DFT results

According to PET-OMAD-S (machine-learned potential), ordered AlAs₀.₇₅Sb₀.₂₅ (P-4m2) has a Hill-averaged shear modulus GH of 33.27 GPa, a VRH-averaged elastic modulus E of 84.52 GPa, a c11 of 110.4 GPa, a c12 of 26.66 GPa, a c13 of 46.68 GPa and a c33 of 91.27 GPa.

According to MACE-MPA-0 (machine-learned potential), Cu6Te3Se (R3) has a Hill-averaged shear modulus GH of 15.93 GPa, a VRH-averaged elastic modulus E of 43.52 GPa, a c11 of 90.98 GPa, a c12 of 46.84 GPa, a c13 of 39.48 GPa and a c33 of 63.92 GPa.

At the DFT (PBEsol) level, Ru₄NiPt₃P₄ (P-43m) shows a Hill-averaged shear modulus GH of 100.2 GPa, a VRH-averaged elastic modulus E of 265.9 GPa, a c11 of 517.5 GPa, a c12 of 125.4 GPa, a c44 of 61.69 GPa and a Poisson's ratio (Hill) of 0.327.

According to PET-OMAD-S+D3(BJ) (machine-learned potential), Cs₂TiI₂Br₄ (I4/mmm) has a Hill-averaged shear modulus GH of 9.72 GPa, a VRH-averaged elastic modulus E of 24.51 GPa, a c11 of 29.92 GPa, a c12 of 7.55 GPa, a c13 of 14.19 GPa and a c33 of 22.15 GPa.

According to MACE-MPA-0 (machine-learned potential), LaLuS₃ (Cmcm) has a Hill-averaged shear modulus GH of 35.63 GPa, a VRH-averaged elastic modulus E of 91.86 GPa, a Poisson's ratio (Hill) of 0.289, a longitudinal sound velocity vl (polycrystalline) of 4.556 km s⁻¹, a vt (polycrystal) of 2.482 km s⁻¹ and a Debye temperature from elastic constants of 287.6 K.

According to PET-MAD-S 1.6 (machine-learned potential), ordered CaHf₀.₅Zr₀.₅Sb₀.₅P₁.₅ (Pm) has a Hill-averaged shear modulus GH of 51.55 GPa, a VRH-averaged elastic modulus E of 126.1 GPa, a highest Gamma-point phonon wavenumber of the calculated cell of 312.2 cm⁻¹, a mixing enthalpy with respect to P2/m Ca₂HfZrSb₄ and P2/m Ca₂HfZrP₄ of 39.91 meV per atom, a Poisson's ratio (Hill) of 0.223 and a longitudinal sound velocity vl (polycrystalline) of 5.296 km s⁻¹.

At the PET-MAD-S 1.6 (machine-learned potential) level, Nb₄C₃N (P4/mmm) shows a Hill-averaged shear modulus GH of 118.2 GPa, a VRH-averaged elastic modulus E of 305.0 GPa, a c11 of 383.0 GPa, a c12 of 242.5 GPa, a c13 of 101.6 GPa and a c33 of 527.9 GPa.

At the rVV10 level, ordered PtS₀.₇₅Se₀.₇₅Te₀.₅ (P3m1) shows a Hill-averaged shear modulus GH of 21.92 GPa, a VRH-averaged elastic modulus E of 56.90 GPa, a c11 of 128.7 GPa, a c12 of 49.28 GPa, a c13 of 26.14 GPa and a c33 of 41.11 GPa.

According to PET-OMAD-S (machine-learned potential), Ba₂HgBiSb (P2₁/m) has a Hill-averaged shear modulus GH of 12.01 GPa, a VRH-averaged elastic modulus E of 31.59 GPa, a highest Gamma-point phonon wavenumber of the calculated cell of 113.1 cm⁻¹, a Poisson's ratio (Hill) of 0.316, a longitudinal sound velocity vl (polycrystalline) of 2.500 km s⁻¹ and a vt (polycrystal) of 1.297 km s⁻¹.

At the SevenNet-0+D3(BJ) (machine-learned potential) level, AgAuBr₂Cl₂ (P-1) shows a Hill-averaged shear modulus GH of 3.11 GPa, a VRH-averaged elastic modulus E of 8.52 GPa, a highest Gamma-point phonon wavenumber of the calculated cell of 300.8 cm⁻¹, a mixing enthalpy with respect to C2/c AgAuCl₄ and C2/c AgAuBr₄ of -1.690 meV per atom and a Poisson's ratio (Hill) of 0.370.

At the PET-OMAD-S (machine-learned potential) level, MgCdZnSe2S (C2) shows a Hill-averaged shear modulus GH of 18.06 GPa, a VRH-averaged elastic modulus E of 48.88 GPa, a highest Gamma-point phonon wavenumber of the calculated cell of 335.9 cm⁻¹, a mixing enthalpy with respect to Imm2 MgCdZnS₃ and Imm2 MgCdZnSe₃ of 6.646 meV per atom, a Poisson's ratio (Hill) of 0.353 and a longitudinal sound velocity vl (polycrystalline) of 4.218 km s⁻¹.

At the SevenNet-0 (machine-learned potential) level, Ga2Se5 (I4/m) shows a Hill-averaged shear modulus GH of 13.26 GPa, a VRH-averaged elastic modulus E of 32.30 GPa, a c11 of 27.66 GPa, a c12 of 6.13 GPa, a c13 of 13.32 GPa and a c33 of 72.13 GPa.

At the EAM (force field) level, Pt₃CuAl₂ (P3m1) (remark: doubtful: it relaxed to a cell whose proportions differ from the given one's by over 8%) shows a Hill-averaged shear modulus GH of 46.63 GPa, a VRH-averaged elastic modulus E of 128.1 GPa, a c11 of 275.2 GPa, a c12 of 171.0 GPa, a c13 of 119.5 GPa and a c33 of 194.5 GPa.

At the PET-OMat-S+D3(BJ) (machine-learned potential) level, Cd6Zn2Se5Te3 (P3m1) shows a Hill-averaged shear modulus GH of 14.55 GPa, a VRH-averaged elastic modulus E of 39.57 GPa, a c11 of 65.40 GPa, a c12 of 38.50 GPa, a c13 of 33.34 GPa and a c33 of 83.83 GPa.

At the DFT (PBEsol) level, ordered KNaS₀.₅Te₀.₅ (P4mm) shows a Hill-averaged shear modulus GH of 11.65 GPa, a VRH-averaged elastic modulus E of 29.49 GPa, a c11 of 39.51 GPa, a c12 of 6.30 GPa and a c13 of 15.45 GPa.

According to DFT (PBEsol), Cs3KRb2Au3Cl3 (Cm) has a Hill-averaged shear modulus GH of 5.96 GPa, a VRH-averaged elastic modulus E of 15.50 GPa, a highest Gamma-point phonon wavenumber of the calculated cell of 117.6 cm⁻¹, a mixing enthalpy with respect to R3m CsRbAuCl and R3m CsKAuCl of 0.657 meV per atom, a Poisson's ratio (Hill) of 0.300 and a longitudinal sound velocity vl (polycrystalline) of 2.135 km s⁻¹.